Computed values

[r2SCAN] a-InGaO (In:Ga = 2:1), O atom (of a hydroxyl; neighbours In at 2.21 Å (which has 6 O), In at 2.27 Å (5 O), In at 2.33 Å (5 O); H at 0.973 Å; 0.97 Å from the defect) at interstitial H (charge -1; as a hydroxyl; nearest metals In at 2.6 Å, In at 2.6 Å, In at 2.8 Å, In at 2.9 Å and In at 3.3 Å) (remark: such values missed their lab check; a learned potential made the glass; metals trap two of the electrons, and in HSE06 such forms are almost never as stable as charge +1): nuclear quadrupole coupling constant C_Q of ¹⁷O = -6.16 MHz, EFG asymmetry parameter η = 0.51
[r2SCAN] a-InZnO (In:Zn = 2:1), Zn atom (bonded to 4 O at 1.92 to 2.16 Å), sample 3, generated by quenching, no defect introduced (remark: such values missed their lab check; a learned potential made the glass): ⁶⁷Zn quadrupolar coupling constant C_Q = 30.0 MHz, EFG asymmetry parameter η = 0.65
[LAK on r2SCAN geometries] a-InGaO (In:Ga = 3:1), O atom (bonded to 2 In and 1 Ga; 2.99 Å from the defect) at interstitial H (charge -1; as H on metal; nearest metals In at 1.9 Å, In at 1.9 Å, In at 2.4 Å, In at 3.1 Å and In at 3.2 Å) (remark: such values missed their lab check; a learned potential made the glass; usually not the lowest form at this charge): nuclear quadrupole coupling constant C_Q of ¹⁷O = 5.29 MHz
[HSE06] monoclinic ZrO2 (P2_1/c, #14), Si(Zr)–Al(Zr) center, charge 0, spin 1/2, about C1 symmetry, nucleus: O with 1 O at 2.12 Å and 3 Zr at 2.16 to 2.22 Å, with the most spin (remark: a lower, rearranged state exists): ¹⁷O principal hyperfine coupling constant (smallest in magnitude) = 7.62 MHz, principal component of A(¹⁷O) with the second-largest magnitude = 8.79 MHz, largest-magnitude principal value of the ¹⁷O hyperfine tensor = -267 MHz, A_iso^core(¹⁷O) = 79.3 MHz
[PBEsol on r2SCAN geometries] MoC (P-6m2, #187), vacancy-assisted Ge migration, replacing molybdenum, with a molybdenum-site vacancy as its partner (remark: not checked against measurements; a lower resting form in this method isn't counted): binding energy of the solute–vacancy pair (positive values mean binding) = 0.50 eV
[ωB97M-V/SMD//B3LYP-D4] Ti–N bond-breaking step in wet etching of surface-oxidized titanium nitride by aqueous H2O2 (TiF3-NHTi(OH)3 cluster, no O–O scission), 1 M etchant, 3 more waters treated explicitly, bond from the metal to the incoming group forms first (remark: this method missed its lab check; the metal has fewer neighbors than in many solids, so may react far more easily than its film; the metal may hold too few waters; ωB97M-V's barriers on metals are below measured ones; forms with a further bridge, which can be much lower, were left out): in vacuo electronic energy contribution to the free energy of activation at 25 °C = 44.3 kJ/mol, solvation contribution to the Gibbs free energy of activation (implicit solvent, 25 °C) = -13.1 kJ/mol, contribution of the zero-point energy change to the free energy of activation at 25 °C = -0.9 kJ/mol, thermal enthalpy term in the activation free energy at 25 °C = -1.9 kJ/mol, −TΔS contribution to ΔG‡ at 25 °C = 2.9 kJ/mol
[PBEsol on HSE06 geometries] argutite (GeO2), point defect Cu(Ge), charge +1, spin 2, about C2v symmetry, nucleus: Cu with 6 O at 1.90 to 1.98 Å, part of the defect and with the most spin (remark: transition-metal guests' couplings missed their lab check; not a gapped ground state in this method; the orbital term is left out, and may be large): anisotropic part (A∥ − A_iso)/2 of the ⁶³Cu hyperfine interaction = -10.1 MHz
[rev-vdW-DF2] reaction AlH(CH3)2* → Al(CH3)2* + H* on Al-terminated γ-TiAl(110) precovered with 17.5 F per nm², supercell area of 1.37 nm² (remark: this method puts whole depositions too far uphill; the surface itself rearranges; an adsorbed state may be short-lived; it may split as it lands; the layer has a lower arrangement that the search missed; the search may have missed a lower arrangement of the layer; may include a further rebuilding of the surface): reaction energy with each species adsorbed separately = -0.83 eV
[r2SCAN on HSE06 geometries] zinc-blende GaAs (F-43m), Cr on Ga's site, charge 0, spin 3/2, about C3v symmetry, nucleus: Cr with 4 As at 2.46 to 2.47 Å, part of the defect and with the most spin (remark: transition-metal guests' couplings missed their lab check; the orbital term is left out, and may be large; in a test radical the isotropic part was over 25% off the all-electron value): Fermi contact hyperfine coupling of ⁵³Cr = 1.96 MHz, axial part (A∥ − A_iso)/2 of the ⁵³Cr hyperfine tensor = -3.62 MHz
[harmonic transition-state theory on RPBE//rev-vdW-DF2] TMEDA* → CH3N(CH3)CH2CHN(CH3)CH3* + H* on CoSi2(110) with Co/Si termination, tmeda: tetramethylethylenediamine (remark: the reactant is unbound in this method, so this means little): log10 k_f(200 °C) in s⁻¹ = 6.1, log10 k_f(300 °C) in s⁻¹ = 7.5, log10 k_f(400 °C) in s⁻¹ = 8.6
[HSE06] interstitial O near the interface of amorphous HfO2 on amorphous In2O3, 5.0 Å into the amorphous In2O3 from interface 2, bonded to 2 In + 1 O at charge +2, bonded to 3 In at charge -2 (remark: one site in one model; a metastable level; the glass itself may hold the carrier; includes a wider rearrangement of the stack; not converged with the cell's size; this method missed its lab check): ε(-1/-2) − E_VBM, a-In2O3 = 1.55 eV, energy from the -1/-2 transition level up to the amorphous In2O3 CBM = 0.49 eV, ε(-1/-2) − E_VBM, a-HfO2 = 1.63 eV, energy from the -1/-2 transition level up to the amorphous HfO2 CBM = 3.93 eV
[PBEsol ΔSCF on r2SCAN+rVV10 geometries] HfO2(001) (monoclinic, fluorinated, bridging F: 7.6 nm⁻²), surface Hf atom (bonded to 4 O and 2 F, and to Cl of the adsorbate; 1.1 Å below the adsorbate-free surface's top heavy atom) beside intact adsorbed ZrCl4, adsorbed at a surface density of 0.95 × 10¹⁴ per cm² (remark: its lab check passed, but had no case like this; one of several forms of this termination; the surface is metastable, as it has a lower form; its calibration, in a metal, may not carry over; less sure for a transition metal in a compound): binding energy E_b of the hafnium 4f7/2 level with respect to the vacuum level of the surface without adsorbates (calibrated to one measured line) = 22.55 eV
[ωB97M-V/SMD//B3LYP-D4] Si–Si bond cleavage by water in the Si cluster model SiH(SiH3)2-SiH3 in the aqueous phase, pure water, 2 explicit water molecules added, direct reaction, no adduct formed (remark: this method missed its lab check): in vacuo electronic energy contribution to the free energy of activation at 25 °C = 172.3 kJ/mol, solvation contribution to the Gibbs free energy of activation (implicit solvent, 25 °C) = -65.4 kJ/mol, contribution of the zero-point energy change to the free energy of activation at 25 °C = 1.8 kJ/mol, thermal enthalpy term in the activation free energy at 25 °C = -3.3 kJ/mol, −TΔS contribution to ΔG‡ at 25 °C = 46.4 kJ/mol
[PBE0-D3(BJ)//ωB97X-D3(BJ)] loss of isopropyl from gas-phase Y(iPr)Cl2 to give YCl2 (remark: not checked against measurements): BDE at 0 K = 2.50 eV
[rev-vdW-DF2//r2SCAN+rVV10] Pt(111), with a quarter layer of O in fcc hollows (2×2), reaction RuCp2 → C10H9Ru* + H* (dissociative adsorption), 1.07 nm² cell (remark: r2SCAN+rVV10 missed its lab check on barriers; a higher saddle may lie on the way; its electronic state is in doubt; the saddle covers only a later part of the step; the saddle covers only part of the step): reverse activation energy = 0.10 eV
[optB86b-vdW] AbA BcB AbA polytype of 3-layer WSe2, stacking notation starts at the bottom, capitals mark anions (remark: not checked against measurements; sensitive to the choice of valence shells): binding energy per interface between layers = 24.75 meV/Å^2